Calculations on Cu6TaVSe8 (space group P-4m2) with r2SCAN yield a V NQCC (absolute value) of 0.307 MHz and a highest nuclear quadrupole resonance frequency of vanadium of 0.066 MHz.
With r²SCAN+U, we obtain for Li2CrTiO4 (space group Pnma) a Ti NQCC (absolute value) of 34.6 MHz and a highest nuclear quadrupole resonance frequency of titanium of 7.38 MHz.
With r²SCAN+rVV10, we obtain for (C6H8N4)I2 (space group C2/m) an I NQCC (absolute value) of 68.2 MHz and a highest nuclear quadrupole resonance frequency of iodine of 20.1 MHz.
Calculations on K2MnV4O12 (space group P21/c) with r²SCAN+U yield a Mn NQCC (absolute value) of 5.53 MHz and a highest nuclear quadrupole resonance frequency of manganese of 1.48 MHz.
With r2SCAN, we obtain for Yb2MgRuO6 (space group R-3) a Ru NQCC (absolute value) of 93.5 MHz, a highest nuclear quadrupole resonance frequency of ruthenium of 28.0 MHz, an electric field gradient V_zz at O of 5.43 ×10²¹ V/m², an O-site field-gradient asymmetry parameter of 0.35, an O NQCC (absolute value) of 3.36 MHz and a highest nuclear quadrupole resonance frequency of oxygen of 0.985 MHz.
With r2SCAN, we obtain for BaSr2CaCu (space group P4/mmm) a Sr NQCC (absolute value) of 37.7 MHz, a highest nuclear quadrupole resonance frequency of strontium of 6.25 MHz, an electric field gradient V_zz at Ca of -0.18 ×10²¹ V/m², a Ca-site field-gradient asymmetry parameter of 0.00, a Ca NQCC (absolute value) of 0.179 MHz and a highest nuclear quadrupole resonance frequency of calcium of 0.038 MHz.
With r²SCAN+U+rVV10, we obtain for vanadyl molybdate (space group P4/n) a Mo NQCC (absolute value) of 1.93 MHz and a highest nuclear quadrupole resonance frequency of molybdenum of 0.579 MHz.
With r²SCAN+rVV10, we obtain for MnGaSe3 (space group C2/m) a Ga NQCC (absolute value) of 39.7 MHz and a highest nuclear quadrupole resonance frequency of gallium of 20.6 MHz.
Calculations on CsRbCeBr6 (space group P-31c) with r²SCAN+rVV10 yield a Br NQCC (absolute value) of 65.0 MHz and a highest nuclear quadrupole resonance frequency of bromine of 32.6 MHz.
With r2SCAN, we obtain for Sc4ZnGa (space group P21/m) a Ga NQCC (absolute value) of 12.5 MHz and a highest nuclear quadrupole resonance frequency of gallium of 7.14 MHz.
With r2SCAN, we obtain for SrLaPd2In4 (space group Amm2) a La NQCC (absolute value) of 49.7 MHz and a highest nuclear quadrupole resonance frequency of lanthanum of 10.6 MHz.
With r2SCAN, we obtain for strontium chlorate (space group Fdd2) a Cl NQCC (absolute value) of 57.2 MHz and a highest nuclear quadrupole resonance frequency of chlorine of 28.6 MHz.
With r2SCAN, we obtain for ZnTaO3F (space group P-1) a Ta NQCC (absolute value) of 938 MHz, a highest nuclear quadrupole resonance frequency of tantalum of 197 MHz, an electric field gradient V_zz at F of 6.84 ×10²¹ V/m² and a F-site field-gradient asymmetry parameter of 0.68.
Calculations on SrMg4Pd (space group Pmma) with r2SCAN yield a Pd NQCC (absolute value) of 50.6 MHz and a highest nuclear quadrupole resonance frequency of palladium of 14.0 MHz.
With r²SCAN+rVV10, we obtain for anti-K2NiF4-type Ba4Sb2O an O NQCC (absolute value) of 3.15 MHz and a highest nuclear quadrupole resonance frequency of oxygen of 0.946 MHz.
With r2SCAN, we obtain for TiV2Se4 (space group Fdd2) a V NQCC (absolute value) of 2.01 MHz and a highest nuclear quadrupole resonance frequency of vanadium of 0.405 MHz.
Calculations on LaCrGe3 (space group P63/mmc) with r2SCAN yield a Cr NQCC (absolute value) of 4.71 MHz, a highest nuclear quadrupole resonance frequency of chromium of 2.35 MHz, an electric field gradient V_zz at Ge of -2.69 ×10²¹ V/m², a Ge-site field-gradient asymmetry parameter of 0.11, a Ge NQCC (absolute value) of 12.7 MHz and a highest nuclear quadrupole resonance frequency of germanium of 2.12 MHz.
Calculations on BaSrMgRh (space group R3m) with r²SCAN+rVV10 yield a Sr NQCC (absolute value) of 6.23 MHz, a highest nuclear quadrupole resonance frequency of strontium of 1.04 MHz, an electric field gradient V_zz at Mg of 2.09 ×10²¹ V/m², a Mg-site field-gradient asymmetry parameter of 0.00, a Mg NQCC (absolute value) of 10.0 MHz and a highest nuclear quadrupole resonance frequency of magnesium of 3.01 MHz.
Calculations on Ta2BP (space group P63/mmc) with r2SCAN yield a B NQCC (absolute value) of 0.203 MHz, a highest nuclear quadrupole resonance frequency of boron of 0.101 MHz, an electric field gradient V_zz at P of -0.60 ×10²¹ V/m² and a P-site field-gradient asymmetry parameter of 0.00.
With r²SCAN+rVV10, we obtain for CuScTe2 (space group P3m1) a Sc NQCC (absolute value) of 0.230 MHz and a highest nuclear quadrupole resonance frequency of scandium of 0.049 MHz.
With r²SCAN+U+rVV10, we obtain for CsIn2VCl6 (space group P21/c) an In NQCC (absolute value) of 64.2 MHz, a highest nuclear quadrupole resonance frequency of indium of 10.4 MHz, an electric field gradient V_zz at V of -7.03 ×10²¹ V/m², a V-site field-gradient asymmetry parameter of 0.60, a V NQCC (absolute value) of 8.84 MHz and a highest nuclear quadrupole resonance frequency of vanadium of 1.82 MHz.
With r²SCAN+U+rVV10, we obtain for Rb3Cu2VCl9 (space group P-3m1) a V NQCC (absolute value) of 9.16 MHz and a highest nuclear quadrupole resonance frequency of vanadium of 1.96 MHz.
Calculations on CsZnCmS3 (space group Cmcm) with r²SCAN+rVV10 yield a Zn NQCC (absolute value) of 14.8 MHz and a highest nuclear quadrupole resonance frequency of zinc of 4.43 MHz.
With r²SCAN+U, we obtain for RbNb3VCl11 (space group Pnma) a V NQCC (absolute value) of 0.792 MHz and a highest nuclear quadrupole resonance frequency of vanadium of 0.169 MHz.
With r2SCAN, we obtain for Na2Pr4O2Cl9 (space group P21/m) an O NQCC (absolute value) of 0.358 MHz and a highest nuclear quadrupole resonance frequency of oxygen of 0.100 MHz.
With r²SCAN+rVV10, we obtain for BaCa2MnSe4 (space group Cmcm) a Ca NQCC (absolute value) of 0.939 MHz, a highest nuclear quadrupole resonance frequency of calcium of 0.199 MHz, an electric field gradient V_zz at Mn of -0.79 ×10²¹ V/m², a Mn-site field-gradient asymmetry parameter of 0.54, a Mn NQCC (absolute value) of 6.28 MHz and a highest nuclear quadrupole resonance frequency of manganese of 1.79 MHz.
Calculations on ZnInGa3 (space group I4mm) with r2SCAN yield an In NQCC (absolute value) of 65.9 MHz and a highest nuclear quadrupole resonance frequency of indium of 11.0 MHz.
Calculations on Ni2PtZn (space group I4/mmm) with r2SCAN yield a Zn NQCC (absolute value) of 7.58 MHz and a highest nuclear quadrupole resonance frequency of zinc of 2.27 MHz.
With r2SCAN, we obtain for RbVWO6 (space group P312) a V NQCC (absolute value) of 4.51 MHz, a highest nuclear quadrupole resonance frequency of vanadium of 0.967 MHz, an electric field gradient V_zz at W of -13.0 ×10²¹ V/m², a W-site field-gradient asymmetry parameter of 0.00, an electric field gradient V_zz at O of -1.81 ×10²¹ V/m² and an O-site field-gradient asymmetry parameter of 0.28.
Calculations on BiOAt (space group P4/nmm) with r²SCAN+rVV10 yield an O NQCC (absolute value) of 0.920 MHz, a highest nuclear quadrupole resonance frequency of oxygen of 0.276 MHz, an electric field gradient V_zz at At of 3.38 ×10²¹ V/m² and an At-site field-gradient asymmetry parameter of 0.00.
Calculations on Ba2Au7Bi (space group P-4m2) with r2SCAN yield a Bi NQCC (absolute value) of 544 MHz and a highest nuclear quadrupole resonance frequency of bismuth of 90.7 MHz.
With r²SCAN+rVV10, we obtain for ordered Rb0.5Na0.5HgBr3 (space group R-3) a Na NQCC (absolute value) of 0.090 MHz, a highest nuclear quadrupole resonance frequency of sodium of 0.045 MHz, an electric field gradient V_zz at Br of -16.6 ×10²¹ V/m², a Br-site field-gradient asymmetry parameter of 0.34, a Br NQCC (absolute value) of 124 MHz and a highest nuclear quadrupole resonance frequency of bromine of 63.2 MHz.